orthorhombic TiSbTe(1 0 0) surface (Immm, orthorhombic), slab thickness = 11.1 Å; PBEsol; density of electronic states g(E) within roughly 0.2 eV on either side of the Fermi level: 0.537 states/eV per atom
trigonal CeTi₂O₆(11-20) surface (P-31m, trigonal), slab thickness = 5.1 Å; r2SCAN; specific surface energy: 1.0 J m⁻²
trigonal Mo₂C (P-31m, trigonal), Hf_Mo defect, 1 in every 18 substituted; r2SCAN-L (remark: doubtful: it includes the strain energy of another functional's geometry); substitution energy: -1.4 eV
orthorhombic HgZn₃O₄ (Pmn2₁, orthorhombic), Au_Hg defect, 1 in every 4 substituted; PBEsol; substitution energy: 2.0 eV
tetragonal Ca₂Pd₄InSb₃ (P-4m2, tetragonal); rev-vdW-DF2; density of electronic states g(E) within roughly 0.4 eV on either side of the Fermi level: 0.499 states/eV per atom
MgZnGaPN4 (Pc); HSE06; polycrystalline shear wave velocity: 4.631 km/s; Debye temperature (elastic): 694.2 K
orthorhombic Na₂ZnSn₂S₆ (Fdd2, orthorhombic), In_Sn defect, 1 in every 8 substituted; CAM-B3LYP (remark: doubtful); theoretical maximum bandgap in the neighbourhood of the Fermi energy: 3.795 eV [observed: undoped Na2ZnSn2S6 (orthorhombic, Fdd2): band gap = 2.71 eV]
monoclinic Ni₃Ag₇Cu₂Sn₄ (Pm, monoclinic), Co_Cu defect (next to 4 Ag, 4 Ni and 4 Sn), 1 in every 4 substituted; PBEsol; density of electronic states g(E) within roughly 0.4 eV on either side of the Fermi level: 0.477 states/eV per atom; spin polarisation in the vicinity of the Fermi level: -7.63 %; net spin magnetization integrated over the cell: 0.676 μB; max. atomic spin moment ms: 0.711 μB
cubic MnRh₂In (Fm-3m, cubic); r2SCAN (remark: not the ground state); density of electronic states g(E) within roughly 0.4 eV on either side of the Fermi level: 0.540 states/eV per atom; spin polarisation in the vicinity of the Fermi level: 36.62 %; max. atomic spin moment ms: 4.067 μB
orthorhombic ZrIr₆Al₅(0 1 0) surface (Cmmm, orthorhombic), slab thickness = 18.8 Å; r2SCAN; specific surface energy: 2.3 J m⁻²
tetragonal Y₂TeSe(1 1 0) surface (P4mm, tetragonal), slab thickness = 5.8 Å; PBEsol; specific surface energy: 0.4 J m⁻²
monoclinic MgSiPAs(0 1 0) surface (Cc, monoclinic), slab thickness = 8.3 Å; HISS; theoretical VBM–CBM gap: 1.8 eV
tetragonal Au₅Ag₄Al (P4/mmm, tetragonal); r2SCAN; unit cell dimension a: 2.970 angstrom; unit cell dimension c: 19.40 angstrom
tetragonal LiAgMoO₄ (I-4, tetragonal); r2SCAN+rVV10; cell volume per atom: 15 A^3/atom
rhombohedral Sc₂C(10-11) surface (R-3m, rhombohedral), slab thickness = 14.1 Å; BEEF-vdW (remark: doubtful: it includes the strain energy of another functional's geometry); specific surface energy: 1.5 J m⁻²
HfVS₂Se₂, freestanding sheet; r2SCAN; unit cell dimension a: 3.534 angstrom; unit-cell edge length b: 6.146 angstrom; thickness excluding van der Waals radii: 3.117 angstrom
hexagonal Hf₂ZrMo₃N₆(10-10) surface (P-62m, hexagonal), slab thickness = 13.2 Å; PBEsol; specific surface energy: 2.4 J m⁻²
rhombohedral Ag₂Cu₂Al₃ (R3m, rhombohedral), neutral V_Al defect (next to 6 Al and 6 Cu), 28-atom supercell; r2SCAN; average outward relaxation of the first-neighbor shell around the defect: -0.014 angstrom; maximum displacement of a host atom from its unrelaxed position: 0.077 angstrom
SrGa2Al (Pnma); r2SCAN; unit cell dimension a: 7.585 angstrom; unit-cell edge length b: 4.188 angstrom; unit cell dimension c: 11.49 angstrom
trigonal NiAuAgIn₂(11-20) surface (P3m1, trigonal), slab thickness = 6.6 Å; r2SCAN; specific surface energy: 0.9 J m⁻²
trigonal Ba₂H₃I (P-3m1, trigonal), neutral Fᵢ defect, 24-atom supercell; optB88-vdW; net spin magnetization integrated over the cell: 0.966 μB; max. atomic spin moment ms: 0.444 μB
rhombohedral Sr₂IrZn (R3m, rhombohedral), neutral Ir_Zn defect, relative to the pure elements, supercell of 28 atoms; r2SCAN+SOC (remark: doubtful: it includes the strain energy of another functional's geometry); energy of formation: 0.0 eV
monoclinic Al₂Si₂O₇(0 1 0) surface (P2₁/c, monoclinic), slab thickness = 9.3 Å; HSE06; electron affinity: 3.1 eV
orthorhombic SnO (Pca2₁, orthorhombic), freestanding sheet, 2 layers thick; r2SCAN+SOC; ionization energy: 5.3 eV [observed: SnO (P4/nmm): ionisation energy = 4.65 eV (film, p-type, measured in air, photoelectron spectroscopy in air)]